HSE12 gives RhKSe2 (space group R3m) a bulk modulus of 60 GPa.